{"compound": "BeCaAsP", "space_group": "#11", "method": "r2SCAN", "average volume per atom [Å³ per atom]": 18}
{"compound": "Fe4YCsAs4 (001) surface", "space_group": "#123", "method": "r2SCAN", "E_vac − E_F [eV]": 0.8}
{"compound": "InSb2P3S12", "space_group": "#82", "method": "r²SCAN+rVV10", "magnetic moment per atom [Bohr magnetons per atom]": 0.0}
{"compound": "pyrochlore gadolinium digermanate", "system": "temperature: 300", "method": "Boltzmann equation in r²SCAN", "mean fractional phonon linewidth at room temperature from r²SCAN Boltzmann transport calculations [%]": 2.29, "off-diagonal share of the lattice thermal conductivity at room temperature from r2SCAN Boltzmann transport [%]": 9.11}
{"compound": "2H-tungsten telluride", "system": "temperature: 600, bands: hse06, carriers: electrons, doping: 19", "method": "r²SCAN's bands fitted to HSE06's (with spin-orbit coupling)", "band-gap energy of the bands employed, from HSE06 with spin-orbit coupling (SOC) [eV]": 0.99}
{"compound": "WHf6O6N6 (31-42) surface", "space_group": "#148", "method": "r2SCAN", "specific surface energy [J/m²]": 1.3}
{"compound": "Ta5Ti3Pb3Ca4O24F3", "space_group": "#1", "method": "HSE06", "calculated minimum direct band gap [eV]": 3.77, "calculated E_gap with SO coupling [eV]": 3.46}
{"compound": "Os2Pa", "space_group": "#194", "method": "r2SCAN", "degree of current spin polarization (negative when minority-spin dominated) [%]": 0.00, "lowest Drude plasma frequency in any crystal direction [eV]": 2.35, "ħω_p (largest principal component) [eV]": 2.90, "resistivity scaling figure of merit ρ_0 × λ [10⁻¹⁶ Ω m²]": 15.3, "resistivity times electron mean free path along the axis where the product is smallest [10⁻¹⁶ Ω m²]": 12.3, "resistivity × electron MFP, worst axis [10⁻¹⁶ Ω m²]": 17.4}